Calculated properties

At the MS0 level, hexagonal Cr-Mo-Ru compound CrMoRu6 (space group #187) shows an average DOS within approximately ±0.4 eV of the Fermi level of 0.979 states/eV per atom and a mixing enthalpy with respect to P63/mmc CrRu3 and P63/mmc MoRu3 of 19.36 meV/atom.
At the MS0 level, a neutral O-site vacancy (next to 1 In and 1 Ti) in trigonal Ba3Ti2InO9 (barium titanium indium oxide) (space group #164) (30-site supercell, all Δμ = 0 relative to the elemental phases) (remark: doubtful: it includes the strain energy of another functional's geometry) shows a formation energy E_f of 0.32 eV.
At the r2SCAN level, substitutional Co on the Cu site in tetragonal W-Pt-Cu compound WPt9Cu2 (space group #123) (substituted fraction x = 1/8) (remark: doubtful: two programs disagree under PBEsol) shows an average DOS within approximately ±0.4 eV of the Fermi level of 0.846 states/eV per atom, a net spin magnetization integrated over the cell of 3.584 Bohr magnetons and a largest local spin magnetic moment μ_spin of 2.374 Bohr magnetons.
At the rVV10 level, a 2D form of monoclinic Hf3SnS8 (hafnium tin sulfide) (space group #10) (2L) shows an energy of cleavage of 0.39 J/m2.
At the optPBE-vdW level, a (10-10) surface slab of Au-Ag compound Au5Ag (t_film ≈ 9 Å, surface ∥ parent {11-20}_hex, Cu replacing the outermost Au) (remark: doubtful) shows an average DOS within approximately ±0.2 eV of the Fermi level of 0.247 states/eV per atom.
At the HISS level, a (111) surface slab of Rb2ZrBr6 (rubidium zirconium bromide) (around 12 Å in thickness, indices relative to the ordered structure's axes, outermost Rb exchanged for Tl) shows a calculated minimum direct energy gap of 4.367 eV.
According to LAK, tetragonal Hf4NbVGe4 (hafnium niobium vanadium germanide) (space group #83) (remark: doubtful: it includes the strain energy of another functional's geometry) has an enthalpy of formation of -0.61 eV per atom.
According to r2SCAN, orthorhombic AgPSe (space group #62) (remark: doubtful: the average over energy may be far from the value at the Fermi level itself, and can even change the other way) has an average DOS within approximately ±0.4 eV of the Fermi level of 0.119 states/eV per atom.
According to LDA, Fe2Ga2S5 (space group P63/mmc) (remark: not the ground state; doubtful: it includes the strain energy of another functional's geometry) has an enthalpy of formation of -0.58 eV per atom.
According to HSE06, the (10-11) surface of AlB2-type YSi2 (film 7.8 angstroms in thickness) (remark: doubtful: it includes the strain energy of another functional's geometry) has a surface energy γ of 0.57 J/m2.
According to HISS, the (100) surface of monoclinic NaO2Cl (space group #15) (film 11.6 angstroms in thickness) has a calculated minimum direct energy gap of 5.560 eV.
At the r2SCAN level, a neutral N interstitial in monoclinic Mn6N (manganese nitride) (space group #12) (28-atom simulation cell) shows an average DOS within approximately ±0.4 eV of the Fermi level of 1.115 states/eV per atom.
According to r2SCAN, the (100) surface of monoclinic CsSbF4 (space group #5) (film 7.5 angstroms in thickness) has a calculated minimum direct energy gap of 4.942 eV.
According to rev-vdW-DF2, a neutral Te interstitial in Ba2Bi2O2Te3 (space group C2/m) (27-atom cell, from the pure elements) (remark: doubtful: it includes the strain energy of another functional's geometry) has a formation energy E_f of 2.09 eV.
According to HSE06, a neutral Ti-on-Nb antisite in TiNbMoGa (space group P4mm) (32-atom cell, from the pure elements) (remark: doubtful: it includes the strain energy of another functional's geometry) has a formation energy E_f of -0.21 eV.
At the r²SCAN-L level, substitutional Cu on the Ni site in tetragonal Nb-Ir-Ni-Zn compound NbIrNiZn (space group #119) (substituted fraction x = 1/8) (remark: doubtful: the average over energy may be far from the value at the Fermi level itself, and can even change the other way) shows an average DOS within approximately ±0.4 eV of the Fermi level of 0.590 states/eV per atom.
According to TM, ZrTiNb2N4 (space group P3m1) has an average DOS within approximately ±0.4 eV of the Fermi level of 0.330 states/eV per atom.
At the r2SCAN level, N substituting for C (next to 2 Hf, 3 Ta and 1 V) in HfTa4VC4 (space group P2/m) (1 in 16) shows a lattice constant a of 5.416 angstrom, a length of lattice vector b of 3.127 angstrom, a c of 7.633 angstrom, a ⟨d_NN⟩ (dopant site, 6-fold coordination) of 2.212 angstrom and a per-atom volume change ΔV/V_0 of -0.289 %.
At the MEAM (force field) level, the (100) surface of Mn2FeCo (space group I-4m2) (5.2 Å film) shows a surface energy γ of 1.92 J/m2.
At the r2SCAN level, triclinic Ni6V6O19Cl2 (space group #1) (near configuration) (remark: doubtful) shows a shortest Cl–Cl distance of 2.963 angstrom.
At the HSE06 level, orthorhombic Cd2HgTe3 (cadmium mercury telluride) (space group #36) shows an average volume per atom of 35.4 Å³ per atom.
At the GAM level, the (001) surface of cubic PtBiSb (platinum bismuth antimonide) (space group #198) (film 9.9 angstroms in thickness) shows an average DOS within approximately ±0.2 eV of the Fermi level of 0.434 states/eV per atom.
According to PBEsol, a neutral S-site vacancy (site 1 of 4) in trigonal Cd5ZnS4Se2 (space group #156) (36-site supercell, all Δμ = 0 relative to the elemental phases) has a formation energy E_f of 2.81 eV.
At the G0W0+BSE level, monoclinic Sb2Te2O7 (space group #12) shows a binding energy of the first direct exciton of 0.535 eV and a n_BSE(589 nm) of 2.170.